Computed values

Crystal  Case  Method  Remark  Result
Si(100)-(2×1), with one H on each dimer atom  etch step (*Ge)(*Si)(*SiH)SiH + H(g) → (*Si)(*SiH)SiH2 + *Ge• (H• breaking the Si-Ge back bond, from the Si side; Ge in place of one of the site's Si neighbours), 1.18 nm² cell  r2SCAN+rVV10  -  ZPVE correction to ΔE_rxn (product relative to separated reactants) 0.19 eV
otherwise clean Si(001)-2×1, with one Ge atom just under the site  reaction SiH3* → SiH2* + H* (decomposition of an adsorbed fragment; the group's H moves to a surface Si atom that is three or more bonds from its site, and its Si atom bonds to a surface Si atom that is bonded to its site) at the two atoms of one dimer (Si-SiH3 and Si-H), 2.36 nm² cell  r2SCAN+rVV10  a bare dimer is flat rather than buckled in some state; other bonds change too; the product isn't quite the equation's  change in zero-point energy on reaction -0.01 eV